HSE06 on r2SCAN geometries gives an O atom (bonded to 3 In and 1 Zn; 3.16 Å from the defect) at an O vacancy (charge 0; the missing O was bonded to 1 Ga and 2 Zn; nearest metals Ga at 1.6 Å, Zn at 1.6 Å, Zn at 2.8 Å, Zn at 3.0 Å and Zn at 3.3 Å) in amorphous In-Ga-Zn oxide (In:Ga:Zn = 2:1:1) (remark: such values missed their lab check; a learned potential made the glass) a ¹⁷O C_Q of 4.25 MHz. LAK on r2SCAN geometries gives a Ga atom (bonded to 5 O; 3.82 Å from the defect) at an O vacancy holding one H (charge -1; as H on metal; the missing O was bonded to 1 Ga and 2 Zn; nearest metals Zn at 1.6 Å, Zn at 1.7 Å, Zn at 2.1 Å, Zn at 2.2 Å and Zn at 3.3 Å) in amorphous In-Ga-Zn oxide (In:Ga:Zn = 1:1:4) (remark: such values missed their lab check; a learned potential made the glass; it may ionize in a larger cell; metals trap two of the electrons, and in HSE06 such forms are almost never as stable as charge +1; includes a lasting rearrangement of the glass) a C_Q (e²qQ/h) of ⁷¹Ga of 11.2 MHz. ωB97M-V//r2SCAN+rVV10 predicts that the reaction Ru(chd)(CO)3 → Ru(chd)(CO)2* + CO (neutral ligand's displacement; chd = 1,3-cyclohexadiene) on beta-Si₃N₄ (0001) surface, 6.0 NH₂/nm² + 6.0 NH/nm² (1.50 nm² cell) (remark: not checked against measurements; a lower path may exist) has a ΔE‡ (from the adsorbed state) of 1.54 eV, a transition-state energy relative to the separated reactants of 0.91 eV, a reverse barrier from the adsorbed products of 0.77 eV and an Ea,overall incl. desorption (largest energy increase from any state to a later one) of 1.54 eV. LAK on r2SCAN geometries predicts that an In atom (bonded to 6 O; 2.92 Å from the defect) at interstitial H (charge -1; as a hydroxyl; nearest metals Zn at 2.5 Å, Zn at 2.6 Å, In at 2.6 Å, In at 2.8 Å and Ga at 2.9 Å) in amorphous InGaZnO4 (remark: such values missed their lab check, which had only other elements; a learned potential made the glass; metals trap two of the electrons, and in HSE06 such forms are almost never as stable as charge +1; includes a lasting rearrangement of the glass) has a quadrupole coupling constant C_Q of ¹¹⁵In of 132 MHz. PBE0-D3(BJ)//ωB97X-D3(BJ) predicts that the electron-induced fragmentation of gas-phase ScBr into Br⁺, a neutral scandium atom and 2 outgoing electrons (remark: not checked against measurements; includes a large, rough spin-orbit shift; a ground state's spin is unsure) has a thermochemical threshold at 0 K of 15.84 eV. r2SCAN meta-GGA gives cleavage on the (110) plane of TiC in Fm-3m (cut between atomic planes 1.53 Å apart, with Ti and C outermost on both sides) (remark: not checked against measurements) a relaxed W_sep (1×1 cell, total for the two surfaces) of 7.81 J/m², a rigid decohesion energy (sum over both surfaces, no relaxation) of 8.48 J/m², a critical cleavage stress σc for rigid separation of 54.2 GPa, a critical opening δc at peak cohesive stress of 0.6 Å and a rigid decohesion energy per bond crossing the cleavage plane of 1.75 eV. r2SCAN meta-GGA predicts that a Zn atom (bonded to 4 O; 3.31 Å from the defect) at interstitial H (charge +1; as a hydroxyl; nearest metals Zn at 2.3 Å, Ga at 2.4 Å, Zn at 2.7 Å, In at 2.8 Å and Ga at 2.9 Å) in amorphous InGaZnO_x (In/Ga/Zn molar ratio 3/1/2) (remark: such values missed their lab check; a learned potential made the glass; the sign means little, as η is near 1) has a ⁶⁷Zn quadrupolar coupling constant C_Q of -21.8 MHz and an asymmetry parameter of the nuclear quadrupole interaction of 0.94. ωB97M-V//ωB97X-D3(BJ) predicts that gaseous HfCl3(OiPr) (name: trichloro(isopropoxo)hafnium) has a Hf(5d) character of the attached electron's orbital at the anion's equilibrium geometry of 59 %, a Hf(6s) character of the attached electron's orbital at the anion's equilibrium geometry of 25 %, a Cl(3p) character of the attached electron's orbital at the anion's equilibrium geometry of 7 %, a fraction of the excess-electron orbital not spanned by the occupied free-atom shells at the anion equilibrium geometry of 8 % and a r_rms of the extra electron's orbital in the relaxed anion of 1.8 Å. HSE06 hybrid DFT gives an Al atom (bonded to 5 O at 1.76 to 2.00 Å; 5.4 Å into the amorphous Al2O3 from the interface) in a stack of In₀.₅Ga₀.₅As(110)–Al₂O₃ interface structure (remark: one small model of the interface; the alloy is an ordered stand-in) an IAO atomic charge of aluminum in the electronic ground state of 1.35 e. RPBE//r2SCAN+rVV10 gives the reaction H* + H* → H2(g) (recombinative desorption) at two top atoms that surface each other across a trough (Ga-H and N-H) on otherwise adsorbate-free GaN(101̄0) surface (1.32 nm² cell) (remark: r2SCAN+rVV10 missed its lab check on barriers) a barrier height of 1.35 eV, a reverse barrier from the adsorbed products of 0.19 eV and an Ea,overall incl. desorption (largest energy increase from any state to a later one) of 1.35 eV. ωB97M-V//ωB97X-D3(BJ) predicts that the gas-phase dissociation TaCl(OMe)⁻ → TaCl + OCH3⁻ (remark: not checked against measurements; a ground state's spin is unsure) has a 0 K dissociation energy of 4.73 eV. transition-state theory on r2SCAN+rVV10 with rev-vdW-DF2's prefactor gives one adsorbed Co atom on the bare (110) surface of RuAl (remark: this method missed its lab check on barriers; the program warned about an electronic state; the slab's magnetism may be an artefact) a k_hop per path along the easiest direction (T = 25 °C) of 140 s⁻¹, a k_hop per path along the easiest direction (T = 100 °C) of 17000 s⁻¹, a k_hop per path along the easiest direction (T = 250 °C) of 3.7e+06 s⁻¹ and a k_hop per path along the easiest direction (T = 400 °C) of 7.4e+07 s⁻¹. HSE06 ΔSCF on r2SCAN+rVV10 geometries predicts that an Al atom (bonded to H and 3 Cl) of intact adsorbed AlCl3 on silicon (100) surface in the 2×1 reconstruction with one hydrogen atom bonded to each dimer atom (coverage 0.85 per nm²) (remark: its lab check passed, but had no case like this; its calibration, in a metal, may not carry over) has an Al 2p3/2 BE (vs. E_vac of the adsorbate-free surface, one-point calibration to experiment) of 79.85 eV. r2SCAN+rVV10 predicts that tetragonal (P42/nmc) HfO2 with Sc on 3.12% of the cation sites and Ta on 3.12% of the cation sites (stress-free, one quasi-random Hf30ScTaO64 cell) has an effective coordination number of O of 3.2 and a mean bond length around O of 2.130 Å. PBEsol + a wind-force scattering model gives the exchange of a solute Rh atom with a neighboring Ru vacancy in hexagonal Ru in No. 194 (2.64 Å jump with fractional vector 0.33, 0.67, 0.5) (remark: the same calculation in r2SCAN missed its lab check; its sign is often wrong in transition metals) an electron-wind parameter K = ρZ_wind for I ∥ jump vector, counted negative when the wind drives the atom along the electron flow of 53 micro-ohm cm. rev-vdW-DF2 predicts that the band of the bend of OH bonded to Si (mixed with the Si-O stretch of OH bonded to Si; the lower in wavenumber of 2 such; 3 modes per cell) at the reacting site before the step O-H* + Si(nPr)Cl3 → O-Si(nPr)Cl2* + HCl on α-cristobalite SiO₂(101) slab bearing 4.9 single silanols (≡Si-OH) per square nanometer of surface (1.6 nm² cell) (remark: not checked against measurements) has an IR intensity per cell with the field normal to the surface of 190 km/mol.